TiNi5Ge (space group P4/mmm) | r2SCAN | electrons per atom (filled shells, Ti 3d) 2.9 | band centre from the Fermi level (filled shells, Ti 3d) -3.10 eV | electrons per atom (filled shells, Ni 3d) 8.9 | band centre from the Fermi level (filled shells, Ni 3d) -2.49 eV | electrons per atom (filled shells, Ge 4s) 1.5 | band centre from the Fermi level (filled shells, Ge 4s) -10.08 eV